Simulation summary

Calculations on substitutional F at the O site in low-density amorphous InGaZnO$_{4}$ (ρ = 4.75 g/cm³) (O site, pre-defect bonds to In of 2.11/2.14/2.26 Å, E$_{F}$ = E$_{C}$, vs. ½F$_{2}$ and ½O$_{2}$) with HISS (remark: a learned potential made the glass; not checked against measurements; one site in one model) yield an E^f (q = +1) of -1.03 eV and an E^f (q = -1) of -0.46 eV.